Computed values

| formula | symmetry | system | theory | remark | result |
|---|---|---|---|---|---|
| (11-20) 4H-SiC with a nitrided SiO2 dielectric | - | Si atom (bonded to 1 N at 1.75 Å and 3 C at 1.85 to 1.96 Å; 3.0 Å from the defect's centre; 2.2 Å into the 4H-SiC from the interface) at interstitial H (charge +1; 4.8 Å into the 4H-SiC from the interface) in a stack | PBEsol ΔSCF on HSE06 geometries | atoms' shifts narrowly missed their lab check; one small model of the interface; the frozen core made Si's shifts 12% too large in test molecules | Si 2p binding energy minus its average over interior sites of the 4H-SiC without the defect 1.38 eV; initial-state component of the Si 2p binding-energy shift, referenced to the average peak position inside pristine 4H-SiC 1.23 eV; Si 2p final-state shift with respect to the mean line in the interior of pristine 4H-SiC 0.15 eV |
| (001)Si/SiO2 structure at 1.5% equibiaxial compressive strain | - | Si atom (bonded to 1 O at 1.62 Å and 3 Si at 2.30 to 2.31 Å; bonded to the added O; 7.4 Å into the Si from the interface) at interstitial O (charge 0; 8.1 Å into the Si from the interface) in a stack | PBEsol ΔSCF on HSE06 geometries | atoms' shifts narrowly missed their lab check; one small model of the interface; the frozen core made Si's shifts 12% too large in test molecules | Si 2p binding energy minus its mean over interior atoms of the silicon without the defect 0.42 eV; silicon 2p chemical shift excluding final-state screening, referred to the average photoemission line inside the Si without the defect 0.14 eV; Si 2p XPS shift, screening part (ref. average peak position inside defect-free silicon) 0.28 eV |
| HfSiO4 | #141 | P_Si–H_i, charge -2, atom: Si with 1 H at 1.55 Å, 4 O at 1.73 to 1.78 Å and 1 P at 2.30 Å, 1.5 Å from the defect | r2SCAN ΔSCF | such values missed their lab check; the frozen core may make Si's shifts 10 to 20% too large | EB(Si 2p) − EB(Si 2p, perfect crystal) -1.56 eV; Si 2p initial-state CLS vs. defect-free bulk -0.98 eV; final-state relaxation contribution to the Si 2p BE shift from the perfect-lattice value -0.58 eV |